gas-phase reaction Mo(MeCp)(CO)2(NO) + Si(NH2)4 → Mo(NHSi(NH2)3)(CO)2(NO) + MeCpH, second reactant: a molecular model of an amino group; surface modeled: silicon nitride; MeCpH: 1-methylcyclopentadiene; ωB97X-D3(BJ); bond length r(Mo–C) (reactant 1, reacting bond): 2.33 angstrom; Mo-C Mayer BO (reacting bond, reactant 1): 1.75; Hirshfeld charge of Mo in the first reactant: 0.35 e; internuclear distance of the reacting H–N bond in the second reactant: 1.01 angstrom; H–N Mayer bond order in the second reactant (reacting bond): 0.95
gas-phase ligand exchange MoCp2Cl2 + AlCl3 → MoCpCl3 + AlCpCl2; ωB97X-D3(BJ); bond length r(Mo–C) (reactant 1, reacting bond): 2.22 angstrom; Mo-C Mayer BO (reacting bond, reactant 1): 2.61; Hirshfeld charge of Mo in the first reactant: 0.50 e; internuclear distance of the reacting Al–Cl bond in the second reactant: 2.07 angstrom; Al–Cl Mayer bond order in the second reactant (reacting bond): 1.27; Hirshfeld charge of the aluminum atom in the second reactant: 0.54 e
the gas-phase protolysis MoHCp(CO)3 + HI → MoHI(CO)3 + CpH; ωB97X-D3(BJ); bond length r(Mo–C) (reactant 1, reacting bond): 2.31 angstrom; Mo-C Mayer BO (reacting bond, reactant 1): 1.96; Hirshfeld charge of Mo in the first reactant: 0.30 e; internuclear distance of the reacting H–I bond in the second reactant: 1.61 angstrom; H–I Mayer bond order in the second reactant (reacting bond): 0.99